DFT results

crystal  symmetry  theory  remark  single-crystal elastic constant C11 [GPa]  single-crystal elastic constant C12 [GPa]  single-crystal elastic constant C13 [GPa]  single-crystal elastic constant C33 [GPa]  single-crystal elastic constant C44 [GPa]
Ti2CoRuSi2  R3m  DFT-r2SCAN  doubtful: the cell is unstable against strain in DFT  258.9  116.1  123.5  181.3  -2643